Simulation summary

When the Cu$_{4}$Ag$_{2}$Pt(11$\bar{2}$0) surface (R3m, no. 160) (6.8 Å film) is calculated with HISS (remark: doubtful), the work function is 4.21 eV.
When vacancy-ordered double perovskite rubidium hexabromostannate (Fm$\bar{3}$m, no. 225) is calculated with optB88-vdW (remark: doubtful: it includes the strain energy of another functional's geometry), the formation energy is -1.52 eV/atom.
When the (10-10) surface of Hf2Zr7 (P-62m) (7.5 Å film) is calculated with r²SCAN, the surface energy is 1.86 J/m2.
We ran HSE on the $\mathrm{V_{Sc}}^{×}$ defect (next to 3 As, 1 Sb and 2 Te) in Sc$_{6}$Sb$_{2}$As$_{3}$Te (C2/m, no. 12) (36-atom cell) and found that its density of states within about 0.4 eV of the Fermi level is 0.113 states/eV per atom.
We ran TM on TiGeN$_{2}$O (Cc, no. 9) and found that its hole mass (harmonic mean over directions) is 1.885 m_e.
When the Al$_{3}$CoRu$_{2}$(10$\bar{1}$0) surface (P$\bar{3}$m1, no. 164) (10.8 Å film) is calculated with SOGGA (remark: doubtful: it includes the strain energy of another functional's geometry), the surface energy is 3.14 J/m2.
We ran HISS on Mg2Cu3Zn (P63/mmc) and found that its density of states within about 0.4 eV of the Fermi level is 0.283 states/eV per atom.
We ran GGA-PBEsol on the Au$_{4}$Nb(101) surface (I4/mmm, no. 139) (8.6 Å film) and found that its work function is 4.87 eV.
We ran GGA-PBEsol on PdCaAs$_{2}$ (Cmcm, no. 63) and found that its bulk modulus is 82 GPa.
We ran r²SCAN on RuMoNb$_{6}$ (I4/mmm, no. 139) and found that its density of states within about 0.2 eV of the Fermi level is 0.620 states/eV per atom.
When the $\mathrm{Ga_{Cd}}$ defect (next to 1 Se and 3 Te) in ZnCd$_{3}$SeTe$_{3}$ (Pmm2, no. 25) (1 in 12) is calculated with LDA (remark: doubtful), the net spin moment of the cell is 0.472 μB and the largest spin moment on one atom is 0.099 μB.
When the $\mathrm{Hf_{Zr}}$ defect in GaCuZr (F$\bar{4}$3m, no. 216) (1 in 8) is calculated with GGA-PBEsol, the substitution energy is 0.24 eV.
We ran GGA-PBEsol on the In$_{2}$Pd$_{4}$ZrHf(11$\bar{2}$0) surface (P$\bar{6}$m2, no. 187) (11.2 Å film) and found that its density of states within about 0.2 eV of the Fermi level is 0.732 states/eV per atom.
When the InAgTi(100) surface (C2/m, no. 12) (14.3 Å film) is calculated with LDA, the density of states within about 0.2 eV of the Fermi level is 1.034 states/eV per atom, the spin polarisation near the Fermi level is -4.27 % and the largest spin moment on one atom is 0.251 μB.
When S substituting for Te in 1T-HfTe2 (P-3m1) (1 in 18) is calculated with HSE06+D3(BJ), the substitution energy is -1.16 eV.
When antimony on the silicon site (Sb_Si) (site 1 of 2) in monoclinic LaYSiO5 (Pc) (substitution level 1/4) is calculated with HSE, the calculated widest gap near the Fermi level is 2.069 eV, the calculated gap between filled and empty levels is 1.754 eV, the net spin moment of the cell is 1 μB and the largest spin moment on one atom is 0.216 μB.
When a neutral Ti-on-Sn antisite in Ti4SnC2Se (P-6m2) (32-atom cell, from the pure elements) is calculated with HSE (remark: doubtful: it includes the strain energy of another functional's geometry), the formation energy is 1.44 eV.
We ran N12 on the Hg$_{3}$BeS$_{4}$(100) surface (I$\bar{4}$2m, no. 121) (14.0 Å film) (remark: doubtful: it includes the strain energy of another functional's geometry) and found that its surface energy is 0.43 J/m2.
We ran PET-OMAD-S (machine-learned potential) on the $\mathrm{Te_{Mo}}^{×}$ defect (site 2 of 3) in Mo$_{3}$TaSe$_{7}$Te (P3m1, no. 156) (36-atom cell, from the pure elements) (remark: doubtful: it includes the strain energy of another functional's geometry) and found that its formation energy is 4.26 eV.
When the AuPt$_{2}$(110) surface (I4/mmm, no. 139) (5.9 Å film) is calculated with r²SCAN, the surface energy is 1.72 J/m2.
We ran rVV10 on the $\mathrm{V_{Se}}^{×}$ defect in Fe$_{2}$SSe (P4mm, no. 99) (32-atom cell, from the pure elements) (remark: doubtful) and found that its formation energy is 2.97 eV.
When the TaZr$_{2}$Ge$_{6}$(001) surface (C222, no. 21) (6.9 Å film) is calculated with GGA-PBEsol, the density of states within about 0.2 eV of the Fermi level is 0.747 states/eV per atom.
We ran r²SCAN on the $\mathrm{F_{O}}$ defect (next to 2 Ir and 1 W) in WIrO$_{5}$ (Amm2, no. 38) (1 in 20) and found that its lattice constant a is 3.764 Å, its lattice constant b is 3.936 Å, its lattice constant c is 12.40 Å, its mean distance from the doped site to its 3 nearest neighbours is 2.153 Å and its change in volume per atom is 0.991 %.
When the $\mathrm{Hf_{Zr}}$ defect in HgZr (P4/mmm, no. 123) (1 in 16) is calculated with r²SCAN, the density of states within about 0.4 eV of the Fermi level is 0.900 states/eV per atom.